First-principles data

formula & symmetry & system & method & remark & result \\
\hline
CrB$_3$ & R$\bar{3}$m, #166 & - & LDA & doubtful: it includes the strain energy of another functional's geometry & formation energy -0.34 eV/atom \\
Co$_2$NiAl$_5$ & R$\bar{3}$m, #166 & - & MEAM (force field) & - & elastic constant C44 43.10 GPa; Poisson's ratio (Hill average) 0.341; longitudinal speed of sound in a polycrystal 6.085 km/s; transverse speed of sound in a polycrystal 2.991 km/s; elastic Debye temperature 412.9 K \\
C$_{17}$H$_{15}$NO$_4$ & P1, #1 & (001) biaxial strain, ε = -1% & B3LYP & - & calculated band gap 3.69 eV \\
C8H18N2Te4 & C2/m & at 0.5 GPa & HSE06+D3(BJ) & - & volume 12.1 Å³/atom \\
CrAl$_4$ & I4/m, #87 & opposite spins on successive (110) layers & HSE06 & - & density of states within about 0.4 eV of the Fermi level 0.364 states/eV per atom; largest spin moment on one atom 3.006 μB \\
VMoB$_2$ & Cm, #8 & - & PET-OMat-S (machine-learned potential) & - & transverse speed of sound in a polycrystal 5.271 km/s; elastic Debye temperature 811.6 K \\
In$_4$AlP$_3$SbAs & Cc, #9 & P1 configuration, 100% heteroatomic pairs & PBEsol & - & calculated band gap 0.36 eV \\
CeAgCd$_2$ & Pm$\bar{3}$m, #221 & - & SevenNet-0 (machine-learned potential) & - & formation energy -0.15 eV/atom \\
BeCd$_3$Se$_2$Te$_2$ & Pmm2, #25 & - & PET-MAD-S 1.6 (machine-learned potential) & - & volume 28.6 Å³/atom \\
Hf4BC3 & Pm-3m & +2.4% uniaxial strain along [111] & r2SCAN & - & density of states within about 0.2 eV of the Fermi level 0.254 states/eV per atom; uniaxial stress, positive in tension 9.087 GPa \\
sulfur & P4$_2$/mnm, #136 & pressure: 4 GPa & vdW-DF-C09 & doubtful & density of states within about 0.2 eV of the Fermi level 0.594 states/eV per atom; mean Fermi velocity 4.867 10⁵ m/s \\
PtMg$_7$ & Fm$\bar{3}$m, #225 & - & r2SCAN & - & volume 19.6 Å³/atom \\